Formula & Symmetry & System & Method & Remark & Result \\
\hline
ZrTaTi$_{6}$ & Amm2, no. 38 & - & r2SCAN & - & density of states N(E) averaged over approximately E$_{F}$ ± 0.2 eV 1.001 states/eV per atom; VRH shear modulus G 35.80 GPa; Young's modulus (Voigt–Reuss–Hill average) 97.79 GPa; ν$_{VRH}$ 0.366; polycrystalline longitudinal sound velocity 5.130 km s⁻¹; speed of sound (shear waves, polycrystal) 2.361 km s⁻¹ \\
Fe$_{2}$CrCSn & P4/mmm, no. 123 & (001) biaxial strain, ε = +1% & MGGAC & - & density of states N(E) averaged over approximately E$_{F}$ ± 0.2 eV 0.713 states/eV per atom; degree of spin polarisation around E$_{F}$ -42.50 %; highest spin magnetic moment among all atomic sites 2.116 μB \\
rock-salt HgSe & - & at 3 GPa & optB88-vdW & - & density of states N(E) averaged over approximately E$_{F}$ ± 0.2 eV 0.537 states/eV per atom; mean Fermi speed 6.625 10⁵ m/s \\
V2Cr3 & I4/mmm & - & LDA & - & density of states N(E) averaged over approximately E$_{F}$ ± 0.2 eV 0.648 states/eV per atom \\
V2Ir3Zn & P4/mmm & at 1.5 GPa & LDA & - & density of states N(E) averaged over approximately E$_{F}$ ± 0.2 eV 0.890 states/eV per atom \\
ZrTaNb & P3m1, no. 156 & - & PBEsol & - & density of states N(E) averaged over approximately E$_{F}$ ± 0.2 eV 1.393 states/eV per atom; mean Fermi speed 2.936 10⁵ m/s \\
IrNiSi4 & R-3m & +1.6% uniaxial strain along [0001] & LDA & - & density of states N(E) averaged over approximately E$_{F}$ ± 0.2 eV 0.222 states/eV per atom; strain energy 2.037 meV atom⁻¹; uniaxial normal stress (compression negative) 2.659 GPa \\
Ti2O & P42/mnm & - & r2SCAN+SOC & - & density of states N(E) averaged over approximately E$_{F}$ ± 0.2 eV 0.599 states/eV per atom \\
Sc$_{2}$Co$_{3}$Ga & R$\bar{3}$m, no. 166 & - & r2SCAN & - & density of states N(E) averaged over approximately E$_{F}$ ± 0.2 eV 1.104 states/eV per atom \\
Sc$_{4}$Pd$_{5}$In & P4/mmm, no. 123 & - & r2SCAN+SOC & - & density of states N(E) averaged over approximately E$_{F}$ ± 0.2 eV 0.586 states/eV per atom \\
RhPdO$_{2}$ delafossite & - & -1.6% [0001] uniaxial strain & HSE06 & - & density of states N(E) averaged over approximately E$_{F}$ ± 0.2 eV 0.090 states/eV per atom \\
BaRuPF & P4/nmm, no. 129 & +2% [100] uniaxial strain & MS-PBEl & - & density of states N(E) averaged over approximately E$_{F}$ ± 0.2 eV 0.279 states/eV per atom \\
Nb3CrAl2C2 & P3m1 & - & LDA & - & density of states N(E) averaged over approximately E$_{F}$ ± 0.2 eV 0.451 states/eV per atom \\
Sc$_{2}$IrCoGa$_{4}$ & Amm2, no. 38 & (001) biaxial strain, ε = -1% & r2SCAN & - & density of states N(E) averaged over approximately E$_{F}$ ± 0.2 eV 0.653 states/eV per atom; strain energy 2.462 meV atom⁻¹; mean in-plane normal stress in the tension-positive convention -2.322 GPa \\
Cu$_{5}$Si & P$\bar{6}$2m, no. 189 & - & HSE06 & - & density of states N(E) averaged over approximately E$_{F}$ ± 0.2 eV 0.234 states/eV per atom \\
WNiP & P$\bar{6}$2m, no. 189 & - & LDA & - & density of states N(E) averaged over approximately E$_{F}$ ± 0.2 eV 0.700 states/eV per atom \\
Hf$_{2}$NbC$_{2}$N & Imm2, no. 44 & - & LDA (VWN) & - & density of states N(E) averaged over approximately E$_{F}$ ± 0.2 eV 0.290 states/eV per atom \\
Ru$_{8}$Co & I4/mmm, no. 139 & - & GAM & - & density of states N(E) averaged over approximately E$_{F}$ ± 0.2 eV 1.357 states/eV per atom; degree of spin polarisation around E$_{F}$ -7.41 %; highest spin magnetic moment among all atomic sites 2.014 μB \\
Y$_{4}$CuAg$_{2}$In & R$\bar{3}$m, no. 166 & in the unit cell of La$_{4}$CuAg$_{2}$In & PBEsol & - & density of states N(E) averaged over approximately E$_{F}$ ± 0.2 eV 0.860 states/eV per atom \\
ErCoC & P4$_{2}$/mmc, no. 131 & -0.8% [100] uniaxial strain & r2SCAN & - & density of states N(E) averaged over approximately E$_{F}$ ± 0.2 eV 0.543 states/eV per atom; degree of spin polarisation around E$_{F}$ -41.76 %; highest spin magnetic moment among all atomic sites 2.914 μB \\
MgHg$_{2}$S$_{3}$ & P$\bar{3}$m1, no. 164 & - & PBEsol & doubtful: the average over energy may be far from the value at the Fermi level itself, and can even change the other way & density of states N(E) averaged over approximately E$_{F}$ ± 0.2 eV 0.339 states/eV per atom \\
Ni$_{3}$Sn$_{4}$ & C2/m, no. 12 & ε = -3.6% along [100], all other strain components zero & SG4 & doubtful: the average over energy may be far from the value at the Fermi level itself, and can even change the other way & density of states N(E) averaged over approximately E$_{F}$ ± 0.2 eV 0.397 states/eV per atom \\
Ag3Cu4 & I4/mmm & - & MVS & - & density of states N(E) averaged over approximately E$_{F}$ ± 0.2 eV 0.291 states/eV per atom \\
Ta$_{2}$W$_{3}$Al$_{2}$ & R$\bar{3}$m, no. 166 & - & SCAN+rVV10 & - & density of states N(E) averaged over approximately E$_{F}$ ± 0.2 eV 0.595 states/eV per atom \\
Mg$_{6}$CuGa$_{2}$ & P$\bar{6}$2m, no. 189 & - & r2SCAN & - & density of states N(E) averaged over approximately E$_{F}$ ± 0.2 eV 0.350 states/eV per atom; VRH shear modulus G 30.61 GPa; Young's modulus (Voigt–Reuss–Hill average) 77.17 GPa; single-crystal elastic constant C11 108.2 GPa; single-crystal elastic constant C12 29.15 GPa; single-crystal elastic constant C13 37.14 GPa \\
CaCu$_{2}$Al & R$\bar{3}$m, no. 166 & - & HSE06 & - & density of states N(E) averaged over approximately E$_{F}$ ± 0.2 eV 0.344 states/eV per atom; mean Fermi speed 9.074 10⁵ m/s; VRH shear modulus G 32.43 GPa; Young's modulus (Voigt–Reuss–Hill average) 81.36 GPa; single-crystal elastic constant C11 147.6 GPa; single-crystal elastic constant C12 45.68 GPa \\
Fe$_{2}$MnPdNi$_{4}$ & P4/mmm, no. 123 & - & LDA & - & density of states N(E) averaged over approximately E$_{F}$ ± 0.2 eV 1.323 states/eV per atom; degree of spin polarisation around E$_{F}$ 2.89 %; VRH shear modulus G 103.0 GPa; Young's modulus (Voigt–Reuss–Hill average) 265.3 GPa; single-crystal elastic constant C11 279.6 GPa; single-crystal elastic constant C12 174.6 GPa \\
ordered CuVSe$_{1.5}$S$_{1.5}$ & Pm, no. 6 & +0.75% [001] uniaxial strain & optB88-vdW & - & density of states N(E) averaged over approximately E$_{F}$ ± 0.2 eV 0.592 states/eV per atom \\
ReFe$_{2}$Si & Fm$\bar{3}$m, no. 225 & - & LDA & - & density of states N(E) averaged over approximately E$_{F}$ ± 0.2 eV 0.831 states/eV per atom; mean Fermi speed 2.716 10⁵ m/s; degree of spin polarisation around E$_{F}$ 60.79 %; highest spin magnetic moment among all atomic sites 1.119 μB \\
ordered MnSe$_{0.5}$Te$_{0.5}$ & Pmmn, no. 59 & - & PBEsol & not the ground state & density of states N(E) averaged over approximately E$_{F}$ ± 0.2 eV 0.655 states/eV per atom; degree of spin polarisation around E$_{F}$ -28.48 %; highest spin magnetic moment among all atomic sites 3.981 μB \\
Co$_{4}$Ni$_{3}$Cu & P2/m, no. 10 & - & r2SCAN & - & density of states N(E) averaged over approximately E$_{F}$ ± 0.2 eV 0.785 states/eV per atom; degree of spin polarisation around E$_{F}$ -66.14 %; highest spin magnetic moment among all atomic sites 2.056 μB \\
U2Ni2In & P4/mbm & +1.6% biaxial strain in the (001) plane & PBEsol & - & density of states N(E) averaged over approximately E$_{F}$ ± 0.2 eV 2.364 states/eV per atom; degree of spin polarisation around E$_{F}$ 70.00 %; highest spin magnetic moment among all atomic sites 1.027 μB \\